Simulation summary

compound; space group; method; contrast of the mask's dense lines [%]; mask's difference in best focus between two pitches [nm]
PtSc₂O₄; I4/mmm; Meep, on r2SCAN; 99.7; 13.6
Sr₂Ir₂Ge; C2/c; Meep, on r2SCAN; 96.6; 7.5
ZrMn4Al8; I4/mmm; Meep, on r2SCAN; 91.9; 9.2
GdPd₂O₄; I4₁/a; Meep, on r2SCAN; 100; 8.3
Sr₂IrZnGe₆; P4mm; Meep, on r2SCAN; 92.5; 12.6
HgSnAs₂; I4̄2d; Meep, on r2SCAN+rVV10; 92.7; 11.1
AuTl₃Bi; C2/m; Meep, on r2SCAN; 93.9; 17.0
MnFe2Co; I4/mmm; Meep, on r2SCAN; 93.3; 13.2
BiIn₄Te₃; I4/mmm; Meep, on r2SCAN+rVV10; 94.1; 11.2
CaNiPd₃O₈; R3̄m; Meep, on r2SCAN with the gap of HSE06; 97.8; 5.6
Ti₄VN₄; I4/m; Meep, on r2SCAN; 98.0; 5.9
Nb₂Ru₅SiB₂; P4/mbm; Meep, on r2SCAN; 93.8; 7.0
Mn₂Pd₄GaSb; P4/mmm; Meep, on r2SCAN; 96.0; 6.3
CsCl-type RhIn; -; Meep, on r2SCAN; 98.8; 7.2
Au₆Zn₈Sn; R3̄; Meep, on r2SCAN; 95.0; 14.7
UIr₂Si₂; I4/mmm; Meep, on r2SCAN; 97.8; 5.5
Zr₆ZnO; P1̄; Meep, on r2SCAN; 93.5; 11.8
PrPdSn; Pnma; Meep, on r2SCAN; 94.6; 8.5
Sc₁₂MgCo₅; Immm; Meep, on r2SCAN; 93.8; 11.6
C49 titanium disilicide; Cmcm; Meep, on r2SCAN; 90.9; 8.0
rhombohedral Pr₂Ni₇; -; Meep, on r2SCAN; 92.9; 12.5
La₆Pt₄Bi; Cmcm; Meep, on r2SCAN; 93.8; 12.8
LaIrGeO; P4/nmm; Meep, on r2SCAN; 98.7; 6.0
Fe₄Co₅; I4/mmm; Meep, on r2SCAN; 94.3; 12.8
Fe₈Ga; I4/mmm; Meep, on r2SCAN; 96.3; 8.3
YFe₅Si₃; P4/mmm; Meep, on r2SCAN; 96.8; 5.4
Zr₂Tc; Cmcm; Meep, on r2SCAN; 91.5; 13.5
BiIn₂O₅; C2/c; Meep, on r2SCAN; 100; 12.1
IrAl3; P63/mmc; Meep, on r2SCAN; 93.1; 5.6
MgAg₄In; C2/m; Meep, on r2SCAN; 95.7; 14.9
Sr3CaHg; Cm; Meep, on r2SCAN; 95.6; 16.6
CaPd₃O₄; Pm3̄n; Meep, on r2SCAN; 99.2; 6.4